PmScSiO5 in C2/c was studied in r2SCAN, where its energy of formation equals -3.55 eV per atom.